Formula	Symmetry	System	Theory	Remark	Result	measured
vacancy-ordered double perovskite cesium hexachlorostannate	-	at 6 GPa	GLLB-SC	doubtful	hole mass (harmonic mean over directions) 1.206 m_e	-
ScAl2N3	I-4m2, No. 119	-	SCAN	doubtful	hole mass (harmonic mean over directions) 1.761 m_e	-
BeZn2S3	P3m1, No. 156	+3% biaxial strain in the (10-10) plane	PBEsol	-	hole mass (harmonic mean over directions) 0.440 m_e; energy relative to the unstrained cell 14.43 meV/atom; mean in-plane stress, positive in tension 4.396 GPa	-
rock-salt CaTe	Fm-3m	at 1.5 GPa	PBE	-	hole mass (harmonic mean over directions) 0.304 m_e	-
Mg3HgSe4	P-43m, No. 215	-	rev-vdW-DF2	-	hole mass (harmonic mean over directions) 0.316 m_e	-
GaAlP2	P-4m2	-	PBE	-	hole mass (harmonic mean over directions) 0.286 m_e	-
TiSnS4	I-4	-	AM05	-	hole mass (harmonic mean over directions) 0.884 m_e	-
zinc blende cadmium telluride	-	+1.5% uniaxial strain along [001]	PBEsol	-	hole mass (harmonic mean over directions) 0.129 m_e; shear modulus (Hill average) 14.10 GPa; Young's modulus (Hill average) 37.97 GPa; energy relative to the unstrained cell 0.575 meV/atom; uniaxial stress, positive in tension 0.379 GPa	unstrained CdTe (F-43m): hole mass 0.63 m_e, shear modulus 14.2 GPa, Young's modulus 37.3 GPa